Simulation summary

We ran HISS on triclinic MgBeCu$_2$F$_8$ [P$\bar{1}$] (remark: doubtful) and found that its m$_e$* is 9.14 m_0.
When orthorhombic Ga$_2$AlP$_3$ [Pmm2] is calculated with PBEsol, the min. optical phonon freq. at Γ (imag. as negative) is 72.89 cm⁻¹, the average lattice thermal conductivity at 300 K is 39.70 W/(m·K) and the lattice thermal conductivity (κ$_{xx}$ + κ$_{yy}$ + κ$_{zz}$)/3 at 300 K with one isotope per element is 40.63 W/(m·K).
We ran PBEsol on Si3Se4 [Pbam] (+0.8% uniaxial strain along [010]) (remark: doubtful: it relaxed to a cell whose proportions differ from the given one's by over 8%) and found that its calculated energy band gap is 0.00 eV.
When orthorhombic ordered Zr$_{0.5}$Ti$_{0.5}$TaB$_2$ [Pmm2] is calculated with r²SCAN, the DOS near E$_F$ (about ±0.2 eV) is 0.349 states/eV per atom.
We ran PBEsol on trigonal ordered Rb$_{0.5}$K$_{0.5}$AgTe [P$\bar{3}$m1] and found that its m$_e$* is 0.06 m_0.
When tetragonal BaZr$_2$As$_2$ [I4/mmm] is calculated with r²SCAN, the resistivity ρ at 300 K is 50.1 μΩ-cm.
We ran HSE06 on YInO2S [P4mm] and found that its calculated energy band gap is 3.28 eV.
When tetragonal YBiO$_4$ [I4$_1$/amd] is calculated with r2SCAN+D3(BJ)-ATM, the cell volume per atom is 15.5 Å^3/atom.